## tetragonal CsLa₂Ti₂NbO₁₀ in P4mm, no. 99
r2SCAN results
cell volume per atom: 14 Å³/atom

## luzonite-type In₀.₂₅Ga₀.₇₅P
r2SCANh results
theoretical band gap: 2.1 eV

## Sr2MnRuO6 in I4/m, (112) surface
r2SCAN results
electron work function: 5.0 eV

## Sc2InC in P63/mmc
G0W0@r2SCAN results
G0W0 quasiparticle lifetime of electrons 2 eV above the Fermi level: 6.5 fs
electron inelastic mean free path λ at 2 eV in the G0W0 approximation: 2.6 nm
electron inelastic mean free path λ at 5 eV in the G0W0 approximation: 0.5 nm
τh at 2 eV (G₀W₀): 5.7 fs
inelastic scattering length of holes at 2 eV in the G0W0 approximation: 1.4 nm

## Ti3VC4 in Cmmm
r2SCAN results
minimum over directions of the phonon-limited resistivity ρ at 300 K (r2SCAN, with SOC correction if any): 21.63 μΩ-cm

## monoclinic Mn₅V₄O₁₂ (manganese vanadium oxide) in C2/c, no. 15
HSE06, on the structure from r2SCAN+U results
electronic dielectric constant: 4.73

## monoclinic Sr₂ZnTeO₆ in C2/m, no. 12
r2SCAN results
ΔHf: -2.2 eV/atom

## CaCu5-type LaNi5 in P6/mmm
r2SCAN results
ΔHf: -0.2 eV/atom
experimental value: formation enthalpy = -159.1 kJ/mol (298 K, HCl solution calorimetry)

## trigonal niobium hemicarbide in P3̄m1, no. 164
r2SCAN results
D_calc: 7.76 g/cm^3
energy above the convex hull of competing phases: 10 meV per atom
density of states at the Fermi level: 0.27 per eV per atom
experimental value: density = 7.85 g/cm³ (Mo2C type, x-ray)

## tetragonal TiNbN₂ (titanium niobium nitride) in P4/mmm, no. 123
r2SCAN results
D_calc: 6.90 g/cm^3
energy above the convex hull of competing phases: 119 meV per atom
cohesive energy Ec: 6.69 eV/atom
density of states at the Fermi level: 0.44 per eV per atom

## γ-Sr₂GeSe₄
r2SCAN results
BTE-calculated LTC along the a axis at 300 K using r2SCAN: 0.47 W m-1 K-1
r2SCAN lattice thermal conductivity κL in the b direction at 300 K from the phonon Boltzmann equation: 0.45 W m-1 K-1
lattice thermal conductivity along the c axis at 300 K (BTE, r2SCAN): 0.51 W m-1 K-1
Λ50 at 300 K (phonon BTE, r2SCAN): 3.1 nm
r2SCAN-BTE orientationally averaged lattice thermal conductivity at 300 K in the isotopically pure limit: 0.49 W m-1 K-1
Γ_4ph/Γ_total of heat-carrying phonons at 300 K (r2SCAN, BTE): 19.8 %

## wurtzite aluminium nitride in P6₃mc, no. 186
PBEsol, with HSE06's band energies results
acoustic-phonon contribution to the hole resistivity, to the nearest 5%: 55 %
hole transport relaxation time τh: 32 fs
c-axis hole mobility (tetragonal, trigonal or hexagonal crystal): 120 cm²/Vs
full-matrix-element hole mobility along the axis where it is largest: 120 cm²/Vs
magnitude of the Seebeck coefficient at a hole concentration of 10¹⁸ cm⁻³ in that model: 530 uV/K
valence-band DOS mass m*_DOS based on HSE06 band energies: 1.62 m_0

## tetragonal Ca₂Mg₂As₂O in I4/mmm, no. 139
r2SCAN, without spin-orbit coupling, over all directions results
conduction-band effective mass: 0.25 m_0

## beta-GaO(OH) in Pmn21
strained cells' levels (r2SCAN, without spin-orbit coupling) results
deformation potential constant for holes: 2.6 eV

## tetragonal PrCoBN in P4/nmm, no. 129
r2SCAN results
shear modulus μ: 87 GPa
elastic modulus (E): 226 GPa

## tetragonal CuInSnSe₄ (copper indium tin selenide) in I4̄, no. 82
r2SCAN results
D_calc: 5.37 g/cm^3
energy above the convex hull of competing phases: 6 meV per atom
cohesive energy Ec: 3.30 eV/atom
experimental value: CuInSnSe4 (tetragonal): density = 5.58 g/cm³ (calculated from X-ray cell)

## tetragonal NaReF₆ (sodium rhenium fluoride) in P4₂/mcm, no. 132
r2SCAN results
D_calc: 4.99 g/cm^3
energy above the convex hull of competing phases: -28 meV per atom
cohesive energy Ec: 4.31 eV/atom

## tetragonal intermetallic AuTl₃Bi in P4₂/mnm, no. 136
r2SCAN results
bulk modulus K: 30 GPa

## L12 Mg3In in Pm-3m
r2SCAN results
magnetic moment per atom: 0.0 μ_B/atom

## cubic Ni₄TiGeO₈ in F4̄3m, no. 216, temperature: 300, mass of: Ti, mass: 72.6
Boltzmann equation in r2SCAN+U, with Ti's mass set to 72.6 results
mean relative phonon linewidth at 300 K (BTE, r2SCAN+U, one element's mass changed): 1.20 %
relative coherence contribution to the lattice thermal conductivity at 300 K (BTE, r2SCAN+U, mass of one element modified): 1.78 %
ratio of four-phonon to total scattering for heat-transporting modes at T = 300 K in an r2SCAN+U BTE calculation with the mass of one atomic species altered: 3.2 %
mean free path above which phonons carry half of the heat at 300 K (Boltzmann transport equation, r²SCAN+U, altered mass for one element): 155.9 nm

## tetragonal Ba₄SnSb (barium tin antimonide) in I4mm, no. 107
r2SCAN results
second-highest principal plasma energy divided by the highest: 1
flat-surface solar absorptance: 64 %
daylight transmittance at a film thickness of 10 nm: 46 %
−Re(ε)/Im(ε) at a wavelength of 633 nm: 0.00
reflectance (633 nm): 36 %
reflectance contrast between polarisations at 633 nm: 16 points

## trigonal NiAuGe₂ (nickel gold germanide) in P3̄m1, no. 164
Ziman's formula (on r2SCAN's electron-phonon coupling, with PBEsol's spin-orbit correction) results
temperature coefficient of the phonon-limited resistivity at 300 K (r2SCAN, with any spin-orbit correction): 0.348 % per K

## tetragonal LiBeAs (lithium beryllium arsenide) in P4/nmm, no. 129
rev-vdW-DF2 results
mean sound velocity (Debye average): 3.45 km/s
max. P-wave velocity VP over all directions: 6.60 km/s
min. single-crystal sound speed (all directions): 1.91 km/s
longitudinal acoustic impedance of the polycrystalline aggregate: 19.0 MRayl
Cahill minimum thermal conductivity κ_min at 300 K: 0.98 W m-1 K-1

## UIr2Ge2 in P4/nmm, (113) surface
r2SCAN results
surface energy γ: 1.5 J/m^2